Al on Hf's site in amorphous Hf41Si11N48, mean over sites
functional: RPBE on r²SCAN geometries
remark: not checked against measurements; a learned potential made the glass; some hops end in hardly any well; sites were chosen for an easy hop of the host's atom
barrier to hop into a neighbouring Hf vacancy: 0.62 eV

Ru substituting for Hf in amorphous Hf41Si11N48, averaged over sites
functional: PBEsol on r²SCAN geometries
remark: not checked against measurements; a learned potential made the glass; the electronic state varies in some hops; some hops don't start from their lowest state; sites were chosen for an easy hop of the host's atom
barrier to hop into a neighbouring Hf vacancy: 1.06 eV